Simulation summary

We ran RPA@r2SCAN on AgMgSbO4 (#82) and found that its energy of formation is -1.50 eV/atom.